Simulation summary

r2SCAN+rVV10 predicts that La4GeS3 in I4/mmm has a formation energy of -2.1 eV per atom.
r2SCAN meta-GGA gives Ru₃Sr₅H₁₆ in R3m a formation energy of -0.6 eV per atom.
r2SCAN+rVV10 predicts that SnZn₂SiAs₄ in I4̄ has a formation energy of -0.3 eV per atom.
r2SCAN meta-GGA predicts that WCa₂TeO₈ in P2/c has a formation energy of -2.4 eV per atom.